Computed values

* beta-Ge<sub>3</sub>N<sub>4</sub> (space group P6<sub>3</sub>/m), point defect Mn<sub>Ge</sub>, 1 of 18 replaced: DSH (remark: doubtful) calculated maximum bandgap in the neighbourhood of the Fermi energy 2.261 eV, calculated ε(lowest unoccupied) − ε(highest occupied) 2.261 eV
* trigonal Mg<sub>3</sub>Y<sub>3</sub>PtGa<sub>2</sub> (space group P31m), neutral point defect Y<sub>Mg</sub>, 27-atom supercell, elemental reference states: r2SCAN E<sub>form</sub> 0.2 eV
* rhombohedral Ti<sub>2</sub>CuAl<sub>4</sub> (space group R3m): PBEsol lowest optical phonon frequency at Γ (imaginary shown as negative) 41.29 cm^-1
* Pt, point defect Si<sub>Pt</sub>, 1 of 27 replaced: LDA DOS within ~0.4 eV of E<sub>F</sub> 1.343 states/eV per atom
* In3Ga2P4Sb (space group P1), neutral Ga-on-In antisite (site 1 of 3), 40-atom cell, from the pure elements: HSE06 (remark: doubtful: it includes the strain energy of another functional's geometry) E<sub>form</sub> -0.2 eV
* rhombohedral Cs<sub>3</sub>RhF<sub>6</sub> (space group R-3), point defect Rb<sub>Cs</sub> (site 1 of 2), 1 of 9 replaced: BLYP calculated maximum bandgap in the neighbourhood of the Fermi energy 1.969 eV, calculated ε(lowest unoccupied) − ε(highest occupied) 1.969 eV
* Ba3RhC3N3 (space group P63/m): PBEsol heat of formation -0.6 eV atom⁻¹
* tetragonal Ti<sub>2</sub>Ta<sub>2</sub>NbRu<sub>5</sub>(110) (space group P4/mmm), 8.6-Å-thick slab: r2SCAN electron work function 4.6 eV
* ZrTe<sub>3</sub>, neutral point defect V<sub>Te</sub> (next to 4 Zr) in a sheet, 32-atom supercell: LDA calculated ε(lowest unoccupied) − ε(highest occupied) 0.000 eV
* Hf2SnS4Se2 (space group P3m1), neutral Sn-on-Hf antisite (next to 3 S and 3 Se), 36-atom cell, from the pure elements: rVV10 E<sub>form</sub> 3.7 eV
* tetragonal MgTi(101) (space group P4/nmm), 16.4-Å-thick slab: SCAN+rVV10 DOS within ~0.2 eV of E<sub>F</sub> 0.691 states/eV per atom
* trigonal RuCu<sub>2</sub>Al<sub>6</sub> (space group P-3m1): vdW-DF3-opt2 (remark: doubtful) DOS within ~0.2 eV of E<sub>F</sub> 0.385 states/eV per atom